According to r²SCAN, a Ga atom (bonded to 5 O; 2.11 Å from the defect) at an O vacancy holding two H (charge +2; as one H on metal and a hydroxyl; the missing O was bonded to 3 Ga; nearest metals Ga at 1.6 Å, Ga at 2.1 Å, Ga at 2.7 Å, Ga at 2.9 Å and In at 3.4 Å) in amorphous InGaZnO4 (cooled at 3 K/ps) (remark: such values missed their lab check; a learned potential made the glass; includes a lasting rearrangement of the glass) has a quadrupole coupling C_Q of ⁷¹Ga of 22.1 MHz and a field-gradient asymmetry η of 0.57.